DFT results

GeN8Si4Sn in I-4, #82 by HSE06 => lattice constant a 6.635 Å, lattice constant c 6.741 Å
Mn3Ni5Pt2 in Pmmm, #47 by PBEsol => volume 12.1 Å³ per atom
AlPt, (110) thin film, about 9 Å thick, with Ga for the outermost Al by PBEsol => work function 4.76 eV
CaFeNP in P4/nmm, #129, (100) slab, 3.6 Å film by HSE06 => calculated band gap 0.00 eV
GaLiSe4Zn2 in I-42m, #121, neutral Ga on the Li site, 40-atom cell, from the pure elements by PET-OMat-S (machine-learned potential) => formation energy 2.79 eV
Mn2SiTa in Fm-3m, #225, Ge at the Si position, 1 in 8 by r2SCAN => substitution energy 0.87 eV
NiPdSn4 in P21/c, #14, (010) slab, 3.5 Å film by HSE03 (remark: doubtful: it includes the strain energy of another functional's geometry) => surface energy 0.76 J/m²
AgAlBaMg in R3m, #160 by r2SCAN => lattice constant a 4.762 Å, lattice constant c 18.01 Å, density 4.175 g/cm³, mean distance to the nearest neighbour 2.910 Å, mean distance from Al to its 6 nearest neighbours 2.846 Å